Calculated properties

When Pnma SnS(100) on Pa-3 PtAs2(110) is calculated with r2SCAN+rVV10 with HSE06 band edges, the valence band offset (SnS relative to PtAs₂) is 0.0152 eV.

We ran r2SCAN+rVV10 with HSE06 band edges on MgPSe₃(0001) covered by K₃As(0001) and found that its valence band offset (K₃As relative to MgPSe₃) is 1.73 eV and its conduction band offset (K₃As relative to MgPSe₃) is -0.543 eV.

When SiO₂(001) [I4̄2d] covered by ZnAl₂Se₄(100) is calculated with r2SCAN+rVV10 with HSE06 band edges, the valence band offset (ZnAl₂Se₄ relative to SiO₂) is 2.35 eV and the conduction band offset (ZnAl₂Se₄ relative to SiO₂) is -2.25 eV.

We ran r2SCAN+rVV10 with HSE06 band edges on P4/nmm NdSF(001) on R-3m RbLaSe2(10-11) (remark: 4f levels left out) and found that its valence band offset (NdSF relative to RbLaSe₂) is -0.761 eV and its conduction band offset (NdSF relative to RbLaSe₂) is -1.58 eV.

When Ta₃N₅(110) covered by Ca₃Ti₂O₇(100), fit 2 is calculated with r2SCAN+rVV10 with HSE06 band edges, the valence band offset (Ca₃Ti₂O₇ relative to Ta₃N₅) is -2.06 eV and the conduction band offset (Ca₃Ti₂O₇ relative to Ta₃N₅) is -0.265 eV.

We ran r2SCAN+rVV10 with HSE06 band edges on P-4m2 InGaAs2(100) [zincblende (110)] on Fm-3m PbTe(110), fit 3 and found that its valence band offset (InGaAs₂ relative to PbTe) is 0.318 eV and its conduction band offset (InGaAs₂ relative to PbTe) is 0.492 eV.

We ran r2SCAN+rVV10 with HSE06 band edges on R-3m Bi2Te3(0001) on P63/mmc K3As(10-10) and found that its valence band offset (Bi₂Te₃ relative to K₃As) is -0.665 eV and its conduction band offset (Bi₂Te₃ relative to K₃As) is -1.13 eV.

When CaTiO₃(010) covered by Sr₂Ge(001) is calculated with r2SCAN+rVV10 with HSE06 band edges, the valence band offset (Sr₂Ge relative to CaTiO₃) is 3.59 eV and the conduction band offset (Sr₂Ge relative to CaTiO₃) is 0.443 eV.

We ran r2SCAN+rVV10 with HSE06 band edges on InN(101̄0) covered by MgB₇(001) and found that its valence band offset (MgB₇ relative to InN) is 0.532 eV and its conduction band offset (MgB₇ relative to InN) is 2.00 eV.

We ran r2SCAN+rVV10 with HSE06 band edges on NbFeSb(110) covered by AlInAs₂(100) [zincblende (110)] and found that its valence band offset (AlInAs₂ relative to NbFeSb) is -0.645 eV and its conduction band offset (AlInAs₂ relative to NbFeSb) is -0.502 eV.

When Fm-3m PbSe(100) on Pbam PbZrO3(001) is calculated with r2SCAN+rVV10 with HSE06 band edges, the valence band offset (PbSe relative to PbZrO₃) is 1.98 eV and the conduction band offset (PbSe relative to PbZrO₃) is -1.24 eV.

When Ba₃As₂O₈(011̄5) covered by ZnIn₂Se₄(001) is calculated with r2SCAN+rVV10 with HSE06 band edges, the valence band offset (ZnIn₂Se₄ relative to Ba₃As₂O₈) is 2.96 eV and the conduction band offset (ZnIn₂Se₄ relative to Ba₃As₂O₈) is -1.49 eV.

We ran r2SCAN+rVV10 with HSE06 band edges on LaCrO₃(100) covered by KMgH₃(110) and found that its valence band offset (KMgH₃ relative to LaCrO₃) is 0.117 eV and its conduction band offset (KMgH₃ relative to LaCrO₃) is -0.674 eV.

We ran r2SCAN+rVV10 with HSE06 band edges on CsPbCl₃(110) covered by La₂Zr₂O₇(110) and found that its valence band offset (La₂Zr₂O₇ relative to CsPbCl₃) is -1.55 eV and its conduction band offset (La₂Zr₂O₇ relative to CsPbCl₃) is 2.45 eV.

When Pm-3m RbCaF3(110) on R-3m CdCN2(01-12) is calculated with r2SCAN+rVV10 with HSE06 band edges, the valence band offset (RbCaF₃ relative to CdCN₂) is -3.95 eV and the conduction band offset (RbCaF₃ relative to CdCN₂) is 1.17 eV.

We ran r2SCAN+rVV10 with HSE06 band edges on BaSnO₃(100) covered by XeF₄(111̄), fit 2 and found that its valence band offset (XeF₄ relative to BaSnO₃) is -2.06 eV and its conduction band offset (XeF₄ relative to BaSnO₃) is 0.00558 eV.

When Fm-3m ThO2(110) on P31c Si3N4(10-10) is calculated with r2SCAN+rVV10 with HSE06 band edges, the valence band offset (ThO₂ relative to Si₃N₄) is -2.08 eV and the conduction band offset (ThO₂ relative to Si₃N₄) is -2.20 eV.

When V₂MoO₈(100) covered by K₂MgH₄(001) is calculated with r2SCAN+rVV10 with HSE06 band edges, the valence band offset (K₂MgH₄ relative to V₂MoO₈) is 0.733 eV and the conduction band offset (K₂MgH₄ relative to V₂MoO₈) is 3.39 eV.

When SiGe(110) covered by CaMg₂Sb₂(0001) is calculated with r2SCAN+rVV10 with HSE06 band edges, the valence band offset (CaMg₂Sb₂ relative to SiGe) is -0.0161 eV and the conduction band offset (CaMg₂Sb₂ relative to SiGe) is 0.150 eV.

When SrO(100) covered by GaAs(100) is calculated with r2SCAN+rVV10 with HSE06 band edges, the valence band offset (GaAs relative to SrO) is 2.98 eV and the conduction band offset (GaAs relative to SrO) is -0.488 eV.

We ran r2SCAN+rVV10 with HSE06 band edges on I-42m Cu2CdSnTe4(103) on Fm-3m CrN(100) and found that its valence band offset (Cu₂CdSnTe₄ relative to CrN) is 0.702 eV and its conduction band offset (Cu₂CdSnTe₄ relative to CrN) is -0.404 eV.

We ran r2SCAN+rVV10 with HSE06 band edges on NaCl(100) covered by K₂O(111) and found that its valence band offset (K₂O relative to NaCl) is 3.60 eV and its conduction band offset (K₂O relative to NaCl) is 0.134 eV.

We ran r2SCAN+rVV10 with HSE06 band edges on Pm-3m LaAlO3(110) on I-4 Cu2ZnSnS4(100), fit 2 and found that its valence band offset (LaAlO₃ relative to Cu₂ZnSnS₄) is -2.02 eV and its conduction band offset (LaAlO₃ relative to Cu₂ZnSnS₄) is 1.51 eV.

When SnO₂(100) covered by NaErS₂(101̄4) is calculated with r2SCAN+rVV10 with HSE06 band edges (remark: 4f levels left out), the valence band offset (NaErS₂ relative to SnO₂) is 2.53 eV and the conduction band offset (NaErS₂ relative to SnO₂) is 2.81 eV.

We ran r2SCAN+rVV10 with HSE06 band edges on R-3m RbYS2(10-11) on Pnma Ca3SiO(001) and found that its valence band offset (RbYS₂ relative to Ca₃SiO) is -3.37 eV and its conduction band offset (RbYS₂ relative to Ca₃SiO) is -0.705 eV.

We ran r2SCAN+rVV10 with HSE06 band edges on I41/amd YVO4(110) on R-3 Y6WO12(01-12) and found that its valence band offset (YVO₄ relative to Y₆WO₁₂) is -0.899 eV and its conduction band offset (YVO₄ relative to Y₆WO₁₂) is -0.862 eV.

We ran r2SCAN+rVV10 with HSE06 band edges on F-43m BeTe(110) on P63/mmc MoSe2(0001), fit 2 and found that its valence band offset (BeTe relative to MoSe₂) is -0.177 eV and its conduction band offset (BeTe relative to MoSe₂) is 0.806 eV.

When Bi₂Te₃(0001) covered by Ca₂AsI(0001) is calculated with r2SCAN+rVV10 with HSE06 band edges, the valence band offset (Ca₂AsI relative to Bi₂Te₃) is 0.134 eV and the conduction band offset (Ca₂AsI relative to Bi₂Te₃) is 1.98 eV.

We ran r2SCAN+rVV10 with HSE06 band edges on rhombohedral Al₂O₃(011̄2) covered by LiB₃O₅(100) and found that its valence band offset (LiB₃O₅ relative to Al₂O₃) is -0.174 eV and its conduction band offset (LiB₃O₅ relative to Al₂O₃) is 0.0488 eV.

When CrN(100) covered by PtF₄(010) is calculated with r2SCAN+rVV10 with HSE06 band edges, the valence band offset (PtF₄ relative to CrN) is -1.89 eV and the conduction band offset (PtF₄ relative to CrN) is -0.206 eV.

We ran r2SCAN+rVV10 with HSE06 band edges on Fddd Ag2SO4(011) on Im-3 IrP3(110) and found that its valence band offset (Ag₂SO₄ relative to IrP₃) is -2.36 eV and its conduction band offset (Ag₂SO₄ relative to IrP₃) is 0.106 eV.

When FeGa₃(111) covered by Bi₂Te₃(0001) is calculated with r2SCAN+rVV10 with HSE06 band edges, the valence band offset (Bi₂Te₃ relative to FeGa₃) is 0.207 eV and the conduction band offset (Bi₂Te₃ relative to FeGa₃) is -0.452 eV.